At the r2SCAN level, CoAlSn (Pnma) shows a density of states within about 0.4 eV of the Fermi energy of 0.534 states/eV per atom.